DFT results

Within r2SCAN+rVV10, C11H18N4S3 (P21) is found to have a C11 of 15.2 GPa, a C12 of 7.6 GPa, a C13 of 9.7 GPa, a C22 of 15.0 GPa, a C23 of 8.7 GPa and a C33 of 16.1 GPa.

Y2Al3Ge (Pmm2) was studied in r2SCAN, where its C11 equals 74.4 GPa, its C12 equals 46.7 GPa, its C13 equals 49.5 GPa, its C22 equals 176 GPa, its C23 equals 56.8 GPa and its C33 equals 179 GPa.

Within r2SCAN, BeSiP2 (I-42d) is found to have a C11 of 175 GPa, a C12 of 59.8 GPa, a C13 of 62.0 GPa, a C33 of 180 GPa, a C44 of 92.6 GPa and a C66 of 91.1 GPa.

Within r2SCAN, Mg2Co3Sb (R-3m) is found to have a C11 of 195 GPa, a C12 of 68.8 GPa, a C13 of 53.5 GPa, a C33 of 202 GPa, a C44 of 57.6 GPa and a C14 of 12.4 GPa.

Within r2SCAN+U, BaMgCo2F8 (P-1) is found to have a C45 of 6.4 GPa, a C46 of 3.5 GPa and a C56 of 6.4 GPa.

Within r2SCAN, CdSbS2Br (C2/m) is found to have a C44 of 18.4 GPa, a C55 of 18.5 GPa, a C66 of 24.8 GPa, a C15 of 2.7 GPa, a C25 of 3.3 GPa and a C35 of -0.4 GPa.

Ti2Nb2VB6 (Cmmm) was studied in r2SCAN, where its C44 equals 219 GPa, its C55 equals 246 GPa and its C66 equals 218 GPa.

CuVO(SeO3)2 (P21/c) was studied in r2SCAN+rVV10, where its C11 equals 48.0 GPa, its C12 equals 8.1 GPa, its C13 equals 15.7 GPa, its C22 equals 130 GPa, its C23 equals 49.8 GPa and its C33 equals 102 GPa.

CsCOF3 (P21/c) was studied in r2SCAN, where its C44 equals 4.7 GPa, its C55 equals 8.1 GPa, its C66 equals 2.6 GPa, its C15 equals 1.1 GPa, its C25 equals -0.8 GPa and its C35 equals 2.0 GPa.

Gd2Ge2O7 (P1) was studied in r2SCAN, where its C44 equals 49.6 GPa, its C55 equals 32.2 GPa, its C66 equals 40.2 GPa, its C14 equals 3.1 GPa, its C15 equals -5.7 GPa and its C16 equals 16.5 GPa.

Within r2SCAN, La2Pt4ZnGa3 (P-4m2) (remark: elastically unstable) is found to have a C11 of 131 GPa, a C12 of 98.8 GPa, a C13 of 118 GPa, a C33 of 161 GPa, a C44 of 44.4 GPa and a C66 of -19.1 GPa.

Within r2SCAN+rVV10, CsEu2I5 (P21/c) is found to have a C11 of 37.2 GPa, a C12 of 16.3 GPa, a C13 of 14.2 GPa, a C22 of 32.1 GPa, a C23 of 13.3 GPa and a C33 of 31.0 GPa.

Within r2SCAN+rVV10, As2Se3 (P21/m) is found to have a C44 of 12.4 GPa, a C55 of 15.7 GPa, a C66 of 28.0 GPa, a C15 of 8.5 GPa, a C25 of -7.6 GPa and a C35 of 0.7 GPa.

C14H14AgN5O3 (P2/c) was studied in r2SCAN+rVV10 (remark: elastically unstable), where its C46 equals -0.6 GPa.

Within r2SCAN, Ni3Cu4Zn2 (C2/m) is found to have a C44 of 97.3 GPa, a C55 of 53.2 GPa, a C66 of 93.6 GPa, a C15 of 35.9 GPa, a C25 of -1.9 GPa and a C35 of -33.1 GPa.

La2BC2 (C2/m) was studied in r2SCAN (remark: elastically unstable), where its C44 equals -2.1 GPa, its C55 equals 19.3 GPa, its C66 equals 54.2 GPa, its C15 equals -15.7 GPa, its C25 equals 0.2 GPa and its C35 equals 30.4 GPa.

Cu2InRuO6 (P-1) was studied in r2SCAN, where its C44 equals 57.5 GPa, its C55 equals 54.4 GPa, its C66 equals 42.8 GPa, its C14 equals -2.7 GPa, its C15 equals -27.1 GPa and its C16 equals -23.5 GPa.

Within r2SCAN, SnGe(PO4)2 (C2/m) is found to have a C11 of 142 GPa, a C12 of 75.7 GPa, a C13 of 36.9 GPa, a C22 of 282 GPa, a C23 of 62.3 GPa and a C33 of 139 GPa.

Zr2IrCu (P21/m) was studied in r2SCAN, where its C46 equals -0.2 GPa.

BaCrO4 (Cmcm) was studied in r2SCAN, where its C11 equals 85.7 GPa, its C12 equals 20.8 GPa, its C13 equals 8.8 GPa, its C22 equals 124 GPa, its C23 equals 19.1 GPa and its C33 equals 96.5 GPa.

GeTe (Pmmn) was studied in r2SCAN+rVV10, where its C44 equals 22.3 GPa, its C55 equals 40.8 GPa and its C66 equals 28.6 GPa.

Within r2SCAN, Mg5InGa4 (P4/mmm) is found to have a C11 of 56.2 GPa, a C12 of 45.0 GPa, a C13 of 51.1 GPa, a C33 of 51.8 GPa, a C44 of 22.0 GPa and a C66 of 25.5 GPa.

BaPdAl (P4/nmm) was studied in r2SCAN+rVV10, where its C11 equals 58.7 GPa, its C12 equals 19.4 GPa, its C13 equals 12.8 GPa, its C33 equals 12.8 GPa, its C44 equals 13.2 GPa and its C66 equals 9.2 GPa.

Within r2SCAN+U+rVV10, VN2F4 (P2/m) is found to have a C11 of 19.6 GPa, a C12 of 7.2 GPa, a C13 of 5.2 GPa, a C22 of 133 GPa, a C23 of 2.7 GPa and a C33 of 15.4 GPa.

RbHTeOF4 (C2/c) was studied in r2SCAN, where its C11 equals 39.2 GPa, its C12 equals 10.3 GPa, its C13 equals 5.6 GPa, its C22 equals 40.5 GPa, its C23 equals 11.0 GPa and its C33 equals 36.1 GPa.

Within r2SCAN, Pd2Te3 (R-3) is found to have a C15 of -5.9 GPa.

ZrW2O8 (P-3m1) was studied in r2SCAN+rVV10 (remark: elastically unstable), where its C11 equals 103 GPa, its C12 equals 108 GPa, its C13 equals 34.4 GPa, its C33 equals 10.8 GPa, its C44 equals 7.8 GPa and its C14 equals 22.2 GPa.

Li3Zr4F19 (P-1) was studied in r2SCAN, where its C11 equals 65.7 GPa, its C12 equals 14.0 GPa, its C13 equals 25.4 GPa, its C22 equals 61.3 GPa, its C23 equals 30.7 GPa and its C33 equals 87.3 GPa.

Within r2SCAN+rVV10, Sr3Ni2Sb4 (C2/m) is found to have a C46 of -1.2 GPa.

Within r2SCAN, marcasite FeTe2 is found to have a C44 of 59.8 GPa, a C55 of 83.3 GPa and a C66 of 98.9 GPa.

Within r2SCAN, Co2CrIn (Fm-3m) is found to have a C11 of 174 GPa, a C12 of 107 GPa and a C44 of 112 GPa.

Within r2SCAN, Hf4AlSi4 (C2/m) is found to have a C46 of 6.0 GPa.